{"compound": "substrate-free Hf0.5Zr0.5O2 film 12 cation layers thick, cut parallel to the (100) plane of the tetragonal P42/nmc crystal", "system": "clean slab, Hf and Zr on alternating planes, indexed to a 3.6 × 3.6 × 5.2 Å bulk cell", "method": "r2SCAN+rVV10", "remark": "not checked against measurements; it may have no barrier to the lower form; only metastable", "surface energy (mean of both faces) [J/m2]": 1.80, "energy relative to the bulk monoclinic (P21/c) phase [meV per cation]": 441.0, "energy above the lowest structure found for this film [meV per cation]": 25, "magnitude of the difference between its faces' vacuum levels [eV]": 0.84}
{"compound": "interfacial C dangling bond (Si₃ back-bonds) at nitrided SiO2 on polar 4H-SiC", "system": "1.0 Å into the 4H-SiC from interface 2, the C face, (000-1), of 4H-SiC against nitrided SiO2", "method": "DFT-HSE06", "remark": "one site in one model; one charge is only metastable; this method failed its lab check", "vertical level above valence band of 4H-SiC (charge +1 to 0) [eV]": 0.27, "relaxation energy after the vertical transition (charge +1 to 0) [eV]": 0.48, "mass-weighted displacement ΔQ between the charge states (+1/0) [amu^½ Å]": 1.8}
{"compound": "clean RuAl(110)", "system": "C atom (in C4H11NSi; bonded to 3 H and C; C-C 1.52 Å) of reacted SiH3(NEt2) (split into C4H11NSi (on Al and Ru) and 2 × H (on Ru)), adsorbed at a surface density of 1.00 × 10¹⁴ per cm²", "method": "r2SCAN on r2SCAN+rVV10 geometries", "remark": "other products may be lower; the hole is probably overscreened in this small cell; a charge-transfer final state, so the main line may lie higher", "Bader charge of C (with the core hole, counting its charge) [e]": -1.09, "adsorbate's gain of Bader electrons with the core hole (which overstates the charge transfer)": 0.56}
{"compound": "(100)-oriented Si0.5Ge0.5 with a 2×1 surface whose dimer atoms each carry one F", "system": "etch step (*Ge)2(*GeF)SiF + HF(g) → (*Ge)(*GeF)SiF2 + *GeH (HF breaking the Si-Ge back bond), reacting Si: initial d(Si-F) = 1.59 Å, d(Si-Ge) = 2.38, 2.38, 2.46 Å, 2.38 Å bond broken, 1.22 nm² supercell", "method": "r2SCAN+rVV10", "remark": "this method missed its lab check on barriers; one random arrangement of the alloy", "activation barrier (from the adsorbed state) [eV]": 1.54, "transition-state energy (relative to the separated reactants) [eV]": 0.95, "reverse barrier [eV]": 1.74}
{"compound": "Cu(111) bearing 4.6 terrace Br per nm²", "system": "etch step *CuBr + *Br → CuBr2(g) (the Cu is an adatom, and takes Br from the terrace), surface unit cell of 0.88 nm²", "method": "r2SCAN+rVV10", "remark": "not checked against measurements; the saddle may be that of another motion", "activation barrier [eV]": 0.10, "reverse barrier (from the adsorbed products) [eV]": 0.46}
{"compound": "a-Si3N4 surface bearing 4.3 NH2 groups and 4.3 NH groups per nm²", "system": "reaction [C5HF6O2]* + Ru(tmm)(CO)3 → [C5HF6O2]Ru(tmm)(CO)2* + CO (Ru(tmm)(CO)3 = tricarbonyl(trimethylenemethane)ruthenium) at a full inhibitor layer of hexafluoroacetylacetone (enol) (bound by Hhfac + NH2* → C5HO2F6* + NH3; 1.7 per nm²), 1.16 nm² surface unit cell", "method": "optB88-vdW//r2SCAN+rVV10", "remark": "not checked against measurements; its edge-sharing tetrahedra may be unusually reactive; one patch of a glass that a learned potential made; the slab has a lower form", "transition-state energy (relative to the separated reactants) [eV]": 1.36, "activation barrier (from the adsorbed state) [eV]": 2.05, "reaction energy (from the separated reactants to the adsorbed products) [eV]": 1.10, "reaction energy (from the separated reactants to the separated products) [eV]": 1.10}
{"compound": "gas-phase dissociative ionization e⁻ + ZnMe(NHMe) → Zn(NHMe) + CH3⁺ + 2 e⁻", "method": "CCSD(T)//ωB97X-D3(BJ)", "remark": "not checked against measurements", "thermochemical threshold energy at 0 K [eV]": 13.16}
{"compound": "bare Ir(111)", "system": "surface Ir atom (bonded to 9 Ir, and to Cl and Al of the adsorbate; 0.1 Å above the adsorbate-free surface's top heavy atom) beside intact adsorbed AlMeCl2, coverage 0.98 per nm²", "method": "PBEsol ΔSCF on r2SCAN+rVV10 geometries", "remark": "its lab check passed, but had no case like this", "core-level Ir 4f7/2 binding energy (from the Fermi level, calibrated to one measured line) [eV]": 60.58, "core-level Ir 4f7/2 binding-energy shift (relative to the substrate's own line) [eV]": -0.23}
{"compound": "reactant complex of the gas-phase reaction Al(CH3CH(CH3)O)(CH3)2 + Si(OOH)(OSiH3)3 → Al(OOSi(OSiH3)3)(CH3)2 + CH3CH(CH3)OH", "system": "singlet; second reactant: a molecular model of a hydroperoxide; surface modeled: silica", "method": "r2SCAN-D4//ωB97X-D3(BJ)", "remark": "not checked against measurements", "enthalpy at 298 K relative to the separated reactants [kJ/mol]": -113.3}
{"compound": "a-In–Ga–Zn–O with cation ratio In:Ga:Zn = 2:3:1", "system": "O atom (bonded to 2 In and 1 Ga; 3.30 Å from the defect) at an O vacancy (charge 0; the missing O was bonded to 1 In and 3 Ga; nearest metals In at 1.8 Å, Ga at 2.0 Å, Ga at 2.3 Å, Ga at 2.3 Å and Zn at 3.5 Å)", "method": "DFT-r2SCAN", "remark": "not checked against measurements; a learned potential made the glass; with the core hole its sign may differ", "initial-state O 1s binding-energy shift (relative to its element's mean in the defect-free film) [eV]": -0.11, "initial-state O 1s binding-energy shift (relative to the same atom without the defect) [eV]": -0.06}
{"compound": "α-quartz silica", "space_group": "#154", "system": "Br(O) center, overall spin moment 1 μB when the defect charge is 0, 0 μB when it is -1", "method": "DFT-HSE06", "remark": "such barriers missed their lab check, and real ones can be far lower", "classical capture barrier from the configuration-coordinate curves (electron capture at charge 0) [eV]": 0.03, "Marcus capture barrier (electron capture at charge 0) [eV]": 0.00, "Marcus capture barrier (hole capture at charge -1) [eV]": 1.34}
{"compound": "β-gallium oxide", "space_group": "#12", "system": "Re(Ga) center, charge-state-specific ground-state geometry", "method": "DD-r2SCAN", "remark": "the supercell may bias an open shell's anisotropy; not checked against measurements", "lowest principal value of the elastic dipole (positive if it expands the crystal) (charge +3, Fermi level at the valence band top) [eV]": 3.0, "middle principal value of the elastic dipole (positive if it expands the crystal) (charge +3, Fermi level at the valence band top) [eV]": 9.3, "highest principal value of the elastic dipole (positive if it expands the crystal) (charge +3, Fermi level at the valence band top) [eV]": 11.4}
{"compound": "aluminum nitride", "space_group": "#186", "system": "wurtzite-type, equal biaxial tensile strain parallel to (10-10), out-of-plane lattice parameter optimized", "method": "DFT-r2SCAN", "biaxial modulus (at small strain) [GPa]": 432}
{"compound": "abstraction reaction AlH(CH3)2 + NH2 → AlH(CH2)(CH3) + NH3 in the gas phase", "method": "ωB97X-D3(BJ)", "reaction entropy at 298 K and 1 bar [J/(mol K)]": -5.4, "zero-point contribution to the reaction enthalpy [kJ/mol]": 7.9}
{"compound": "alpha-Al2O3", "space_group": "R-3c", "system": "vacancy of Al, charge -1, spin 1, about C1 symmetry, nucleus: Al with 6 O at 1.84 to 1.99 Å, 1.87 Å from the atom with the most spin, mean of 2 alike", "method": "DFT-HSE06", "remark": "the isotropic part lacks core polarization", "principal ²⁷Al hyperfine value (smallest in size) [MHz]": -8.61, "principal ²⁷Al hyperfine value (middle in size) [MHz]": -10.4, "principal ²⁷Al hyperfine value (largest in size) [MHz]": -10.7}
{"compound": "AlHI(ads) → AlH(ads) + I(ads) on IrAl(110) with mixed Al/Ir termination", "method": "optB88-vdW//rev-vdW-DF2", "remark": "this method puts whole depositions too far uphill; a bond is so stretched that an adsorbate may be little more than its pieces", "reaction energy (each species adsorbed separately) [eV]": 0.21}